| Compound | System | Theory | Remark | Result |
|---|---|---|---|---|
| initially bare α-Al2O3(0001), after replacing 7.3 O per nm² by S | 1.37 nm² cell | r2SCAN+rVV10 | a rebuilt layer, which a real surface needn't reach | ⟨q_Bader⟩, added S, CN_Al = 3 -1.57 e; mean S-Al bond length for added sulfur bonded to 3 Al 2.339 Å |
| HCl-adsorbed Cu2O(111) (surface density 9.7 HCl nm⁻², no preadsorbed species) | 1.24 nm² cell | r2SCAN+rVV10 | a rebuilt layer, which a real surface needn't reach | ⟨q_Bader⟩, added Cl, CN_Cu = 2 -0.57 e; mean Cl-Cu bond length for added chlorine bonded to 2 Cu 2.201 Å |